Calculated properties

* Zr6NiSb2 (P-62m): r2SCAN meta-GGA density 7.34 g/cm³, energy above competing phases -46 meV/atom, cohesive energy 5.53 eV/atom, states at Fermi level 0.73 per eV per atom
* Sr2MnO4 (I4/mmm): r2SCAN+U density 5.45 g/cm³, energy above competing phases -6 meV/atom
* Ta6Co16Ge7 (Fm-3m): r2SCAN meta-GGA volume 13 Å³ per atom
* CdIn5O8 (F-43m): DFT (PBEsol) resistivity at 300 K of a square wire 8 nm wide 71.1 μΩ cm
* CdNbO3Cl (Pnma): r2SCAN+rVV10, averaged at 300 K mean hole mass 8.38 mₑ
* Ga3AlP4 (I-42m): HSE06 hybrid DFT computed least direct gap 2.30 eV
* HgSnTeO6 (P-31c): r2SCAN meta-GGA computed band gap 1.1 eV
* HfFeAl (Amm2), (100) surface: r2SCAN meta-GGA surface energy 1.9 J/m²
* Sc6O (P-31m): r2SCAN+rVV10 formation energy -0.9 eV per atom
* Ba3MgTa2O9 (P63/mmc): HSE06 hybrid DFT formation energy -3.1 eV per atom
* Ti4Ga5Al (P4/m), (121) surface: r2SCAN meta-GGA work function 4.4 eV
* GaAlP2 (P-4m2), (001) surface: r2SCAN+rVV10 surface energy 1.4 J/m²
* Y3Zn4Si4 (Immm): r2SCAN meta-GGA density 5.28 g/cm³, energy above competing phases 7 meV/atom, cohesive energy 3.96 eV/atom, states at Fermi level 0.26 per eV per atom
* Li5Cr2V3O10 (P-1): r2SCAN+U largest atomic moment 2.34 μB, magnetisation 0.00 T, lead of parallel spins over the best other order -59 meV per magnetic atom
* CuCo4Se8 (F-43m): Meep, on r2SCAN wire-grid extinction ratio at 248 nm 16.8 dB, wire-grid transmittance at 248 nm 42 %
* laitakarite (Bi4Se3): rev-vdW-DF2 magnetic moment 0.0 μB per atom